Simulation summary

Within HSE06, a H interstitial next to substitutional Al on the Hf site (H_i–Al_Hf) in ordered Hf0.5Zr0.5O2 (space group #7) (polar orthorhombic phase, Hf and Zr in alternate (001) planes, charge -1, spin 1/2, about C1 symmetry, nucleus: O with 2 Hf at 2.03 to 2.16 Å and 1 Zr at 2.12 Å, 3.52 Å from the atom with the most spin) (remark: this charge is never the stable one) is found to have a ¹⁷O HFC principal value A_ii (lowest in magnitude) of -17.0 MHz, an oxygen-17 hyperfine interaction tensor eigenvalue with the middle absolute value of -17.1 MHz, a ¹⁷O principal hyperfine coupling constant (largest in magnitude) of -26.5 MHz and a core contribution to the ¹⁷O Fermi contact term of 2.11 MHz. Zn on La's site in hexagonal La2O3 (space group P-3m1) (charge 0, spin 1/2, about Cs symmetry, nucleus: O with 4 La at 2.38 to 2.46 Å, 2.97 Å from the atom with the most spin, mean of 2 alike) was studied in HSE06 (remark: a lower, rearranged state exists), where its ¹⁷O HFC principal value A_ii (lowest in magnitude) equals 1.26 MHz, its oxygen-17 hyperfine interaction tensor eigenvalue with the middle absolute value equals 1.36 MHz, its ¹⁷O principal hyperfine coupling constant (largest in magnitude) equals -9.63 MHz and its core contribution to the ¹⁷O Fermi contact term equals 2.93 MHz. Within HSE06, substitutional Si on the Ge site next to substitutional Al on the Ge site (Si_Ge–Al_Ge) in alpha-quartz germanium dioxide (space group #152) (charge +1, spin 1, about C1 symmetry, nucleus: O with 1 Si at 1.60 Å and 1 Ge at 1.76 Å, 4.94 Å from the atom with the most spin) is found to have a ¹⁷O HFC principal value A_ii (lowest in magnitude) of 1.61 MHz, an oxygen-17 hyperfine interaction tensor eigenvalue with the middle absolute value of 1.72 MHz, a ¹⁷O principal hyperfine coupling constant (largest in magnitude) of -15.4 MHz and a core contribution to the ¹⁷O Fermi contact term of 4.63 MHz. A missing O atom next to substitutional W on the Hf site (v_O–W_Hf) in baddeleyite-type hafnium oxide (charge +1, spin 1/2, on the O site with 4 Hf at a mean 2.20 Å, about C1 symmetry, nucleus: O with 1 W at 1.94 Å and 2 Hf at 2.13 to 2.16 Å, 1.94 Å from the atom with the most spin) was studied in HSE06, where its ¹⁷O HFC principal value A_ii (lowest in magnitude) equals 7.64 MHz, its oxygen-17 hyperfine interaction tensor eigenvalue with the middle absolute value equals 11.0 MHz, its ¹⁷O principal hyperfine coupling constant (largest in magnitude) equals -13.6 MHz and its core contribution to the ¹⁷O Fermi contact term equals 3.48 MHz. Within HSE06, a missing O atom next to substitutional La on the Al site (v_O–La_Al) in α-alumina (space group #167) (charge -1, spin 1/2, about C1 symmetry, nucleus: O with 4 Al at 1.85 to 2.08 Å, 2.95 Å from the atom with the most spin) is found to have a ¹⁷O HFC principal value A_ii (lowest in magnitude) of -27.1 MHz, an oxygen-17 hyperfine interaction tensor eigenvalue with the middle absolute value of -27.3 MHz, a ¹⁷O principal hyperfine coupling constant (largest in magnitude) of -38.6 MHz and a core contribution to the ¹⁷O Fermi contact term of 2.54 MHz. Within HSE06, substitutional Sc on the Hf site (Sc_Hf) in hafnium silicate (HfSiO4) (space group #141) (charge +1, spin 1, about C1 symmetry, nucleus: O with 1 Si at 1.67 Å, 1 Hf at 2.15 Å and 1 Sc at 2.77 Å, 2.87 Å from the atom with the most spin) (remark: a lower, rearranged state exists) is found to have a ¹⁷O HFC principal value A_ii (lowest in magnitude) of 23.9 MHz, an oxygen-17 hyperfine interaction tensor eigenvalue with the middle absolute value of 25.9 MHz, a ¹⁷O principal hyperfine coupling constant (largest in magnitude) of -128 MHz and a core contribution to the ¹⁷O Fermi contact term of 43.3 MHz. N on O's site next to N on O's site in rutile SnO2 (space group P42/mnm) (charge +2, spin 1, about C1 symmetry, nucleus: O with 3 Sn at 2.06 Å, 3.61 Å from the atom with the most spin) was studied in HSE06, where its ¹⁷O HFC principal value A_ii (lowest in magnitude) equals -3.76 MHz, its oxygen-17 hyperfine interaction tensor eigenvalue with the middle absolute value equals -4.28 MHz, its ¹⁷O principal hyperfine coupling constant (largest in magnitude) equals -11.4 MHz and its core contribution to the ¹⁷O Fermi contact term equals 2.07 MHz. Within HSE06, Tc on In's site in bixbyite In2O3 (space group Ia-3) (charge +2, spin 1, on the In site with 6 O at a mean 2.19 Å, about C2 symmetry, nucleus: O with 1 Tc at 1.92 Å and 3 In at 2.31 to 2.36 Å, 1.92 Å from the atom with the most spin, mean of 2 alike) is found to have a ¹⁷O HFC principal value A_ii (lowest in magnitude) of 4.10 MHz, an oxygen-17 hyperfine interaction tensor eigenvalue with the middle absolute value of -5.88 MHz, a ¹⁷O principal hyperfine coupling constant (largest in magnitude) of -10.4 MHz and a core contribution to the ¹⁷O Fermi contact term of 4.74 MHz. Within HSE06, a Li interstitial next to substitutional Ga on the Si site (Li_i–Ga_Si) in low quartz (silica) (charge -1, spin 1/2, about C1 symmetry, nucleus: O with 1 Si at 1.57 Å and 1 Ga at 1.88 Å, 1.88 Å from the atom with the most spin) (remark: this charge is never the stable one) is found to have a ¹⁷O HFC principal value A_ii (lowest in magnitude) of -99.9 MHz, an oxygen-17 hyperfine interaction tensor eigenvalue with the middle absolute value of -101 MHz, a ¹⁷O principal hyperfine coupling constant (largest in magnitude) of -158 MHz and a core contribution to the ¹⁷O Fermi contact term of 14.1 MHz. Within HSE06, substitutional Si on the Y site next to substitutional N on the O site (Si_Y–N_O) in cubic yttrium oxide (space group #206) (charge +3, spin 1/2, on the Y site with 6 O at a mean 2.28 Å, about C1 symmetry, nucleus: O with 1 N at 1.38 Å and 3 Y at 2.30 to 2.55 Å, 1.38 Å from the atom with the most spin) is found to have a ¹⁷O HFC principal value A_ii (lowest in magnitude) of 13.9 MHz, an oxygen-17 hyperfine interaction tensor eigenvalue with the middle absolute value of 17.7 MHz, a ¹⁷O principal hyperfine coupling constant (largest in magnitude) of -90.6 MHz and a core contribution to the ¹⁷O Fermi contact term of 27.7 MHz. Substitutional Co on the Ti site (Co_Ti) in tetragonal strontium titanate (space group #140) (charge 0, spin 1/2, about C1 symmetry, nucleus: O with 1 Ti at 1.93 Å, 1 Co at 1.94 Å and 4 Sr at 2.66 to 2.78 Å, 1.94 Å from the atom with the most spin) was studied in HSE06 (remark: some of the distortion may be the host's own), where its ¹⁷O HFC principal value A_ii (lowest in magnitude) equals -1.26 MHz, its oxygen-17 hyperfine interaction tensor eigenvalue with the middle absolute value equals 4.32 MHz, its ¹⁷O principal hyperfine coupling constant (largest in magnitude) equals -13.1 MHz and its core contribution to the ¹⁷O Fermi contact term equals 0.49 MHz. A H interstitial next to a H interstitial (H_i–H_i) in zirconium silicate (ZrSiO4) (space group #141) (charge -1, spin 1/2, about C1 symmetry, nucleus: O with 1 Si at 1.61 Å and 2 Zr at 2.22 to 2.23 Å, 2.23 Å from the atom with the most spin) was studied in HSE06 (remark: this charge is never the stable one), where its ¹⁷O HFC principal value A_ii (lowest in magnitude) equals 3.54 MHz, its oxygen-17 hyperfine interaction tensor eigenvalue with the middle absolute value equals 5.69 MHz, its ¹⁷O principal hyperfine coupling constant (largest in magnitude) equals 6.58 MHz and its core contribution to the ¹⁷O Fermi contact term equals -0.49 MHz. Ag on Zr's site in monoclinic ZrO2 (space group P21/c) (charge +2, spin 1/2, about C1 symmetry, nucleus: O with 4 Zr at 2.16 to 2.28 Å, 2.54 Å from the atom with the most spin) was studied in HSE06 (remark: a lower, rearranged state exists), where its ¹⁷O HFC principal value A_ii (lowest in magnitude) equals -1.39 MHz, its oxygen-17 hyperfine interaction tensor eigenvalue with the middle absolute value equals -1.45 MHz, its ¹⁷O principal hyperfine coupling constant (largest in magnitude) equals -16.6 MHz and its core contribution to the ¹⁷O Fermi contact term equals 3.93 MHz. Substitutional Ir on the Ti site (Ir_Ti) in rutile titanium dioxide (charge 0, spin 1/2, about C2h symmetry, nucleus: O with 2 Ti at 1.95 to 1.97 Å and 1 Ir at 1.98 Å, 1.98 Å from the atom with the most spin, mean of 2 alike) was studied in HSE06, where its ¹⁷O HFC principal value A_ii (lowest in magnitude) equals 5.10 MHz, its oxygen-17 hyperfine interaction tensor eigenvalue with the middle absolute value equals 6.63 MHz, its ¹⁷O principal hyperfine coupling constant (largest in magnitude) equals -26.5 MHz and its core contribution to the ¹⁷O Fermi contact term equals 8.07 MHz. A H interstitial next to substitutional N on the O site (H_i–N_O) in magnesium oxide (MgO) (charge -1, spin 1/2, about Cs symmetry, nucleus: O with 1 H at 1.91 Å and 6 Mg at 2.02 to 2.26 Å, 1.91 Å from the atom with the most spin, mean of 2 alike) was studied in HSE06 (remark: this charge is never the stable one), where its ¹⁷O HFC principal value A_ii (lowest in magnitude) equals -71.5 MHz, its oxygen-17 hyperfine interaction tensor eigenvalue with the middle absolute value equals -71.6 MHz, its ¹⁷O principal hyperfine coupling constant (largest in magnitude) equals -134 MHz and its core contribution to the ¹⁷O Fermi contact term equals 16.2 MHz. Substitutional S on the O site next to substitutional Ag on the Zn site (S_O–Ag_Zn) in zinc oxide (ZnO) (charge 0, spin 1/2, about C3v symmetry, nucleus: O with 4 Zn at 2.01 to 2.02 Å, 2.67 Å from the atom with the most spin) was studied in HSE06, where its ¹⁷O HFC principal value A_ii (lowest in magnitude) equals -17.2 MHz, its oxygen-17 hyperfine interaction tensor eigenvalue with the middle absolute value equals -17.2 MHz, its ¹⁷O principal hyperfine coupling constant (largest in magnitude) equals -31.8 MHz and its core contribution to the ¹⁷O Fermi contact term equals 3.76 MHz.